formula & system & theory & remark & infrared intensity (per cell, field normal to the surface) [km/mol] \\
\hline
α-cristobalite SiO$_2$(101) surface with 4.9 single silanol groups per nm² & band of the C-O stretch of CO bonded to Ru (the higher in wavenumber of 2 such; one mode per cell) at the reacting site after the step O-Ru(C5H5)(CO)2* + H2O → O-Ru(OH)(CO)2* + CpH (earlier: RuCpEt(CO)2 binds at O-H and loses Et as C2H6), simulation cell of 1.6 nm² & r2SCAN+rVV10 & not checked against measurements; the product may have lower forms & 200 \\
adsorbate-free Si(100) with tilted dimers in a p(2×2) arrangement & band of the Si-N stretch of N bonded to two C and Si (mixed with the symmetric N-C stretch of CH3 bonded to N; one mode per cell) at the reacting site after the step HfCp(NMe2)3 → Hf(C5H5)(NMe2)2* + NMe2*, simulation cell of 1.2 nm² & PBEsol & not checked against measurements; the product may have lower forms & 4.5 \\